| formula | space group | method | result |
|---|---|---|---|
| monoclinic Cu₃Li₂O₁₄Se₄ | C2/c, No. 15 | r2SCAN+U | lithium electric field gradient (V_zz) 0.079 ×10²¹ V/m²; EFG asymmetry (Li) 0.48; size of the Li NMR quadrupolar coupling C_Q 0.077 MHz; position of the highest-frequency peak in the lithium NQR spectrum 0.040 MHz |
| rhombohedral Ag₂Br₆CrNa | R3, No. 146 | r2SCAN+U+rVV10 | sodium electric field gradient (V_zz) 0.017 ×10²¹ V/m²; EFG asymmetry (Na) 0.00; size of the Na NMR quadrupolar coupling C_Q 0.042 MHz; position of the highest-frequency peak in the sodium NQR spectrum 0.021 MHz; chromium electric field gradient (V_zz) 0.049 ×10²¹ V/m²; EFG asymmetry (Cr) 0.00 |